Simulation summary

1. amorphous InGaZnO4 of low density (5.53 g/cm³), O atom (bonded to 2 In and 2 Zn; 3.43 Å from the defect) at interstitial H (charge -1; as a hydroxyl; nearest metals Ga at 2.6 Å, Ga at 2.7 Å, Zn at 2.8 Å, In at 2.9 Å and In at 3.0 Å): LAK on r²SCAN geometries (remark: such values missed their lab check; a learned potential made the glass; metals trap two of the electrons, and in HSE06 such forms are almost never as stable as charge +1; includes a lasting rearrangement of the glass) quadrupole coupling C_Q of ¹⁷O 1.75 MHz